Q: What does transition-state theory on r2SCAN+rVV10 give for Mo(CO)6 adsorbed on bare amorphous HfO2 (1.19 nm² cell, gas at 10 Pa) (remark: one patch of a glass that a learned potential made)?
A: The log₁₀ of the equilibrium fractional surface coverage of the undissociated molecule at 250 °C, reactions excluded is -3.2.

Task: estimate the transition-state theory on r2SCAN+rVV10 result for H2 adsorbed on a full inhibitor layer of pivalic acid (bound by tBuCOOH → C5H9O2* + ½ H2; 3.9 per nm²) on clean TiN(100) (10 Pa gas pressure, 1.78 nm² cell) (remark: this method missed its lab check on layers' densities and losses; the reference surface relaxed to a lower form).
Answer: log₁₀ of the equilibrium fractional surface coverage of the undissociated molecule at 250 °C, reactions excluded -7.8

Q: What does transition-state theory on rev-vdW-DF2//r2SCAN+rVV10 give for W(CO)6 adsorbed on a full inhibitor layer of butanethiol (bound by BuSH → C4H9S* + ½ H2; 6.1 per nm²) on W(110) (clean surface) (10 Pa gas pressure, 1.48 nm² cell) (remark: not checked against measurements; with estimated vibrations)?
A: The log₁₀ of the equilibrium fractional surface coverage of the undissociated molecule at 250 °C, reactions excluded is -10.8.

Task: estimate the transition-state theory on r2SCAN+rVV10 result for (cyclopentadienyl)tris(dimethylamido)hafnium adsorbed on a full inhibitor layer of octylphosphonic acid (bound by OctPO3H2 + OH* → PC8H18O3* + H2O; 4.1 per nm²), less one molecule per cell, on amorphous SiO₂ film surface with an areal OH density of 4.1/nm² (10 Pa gas pressure, 1.45 nm² cell) (remark: not checked against measurements; one patch of a glass that a learned potential made; the reference layer relaxed to a lower form; the slab has a lower form; with estimated vibrations).
Answer: log₁₀ of the equilibrium fractional surface coverage of the undissociated molecule at 250 °C, reactions excluded -7.8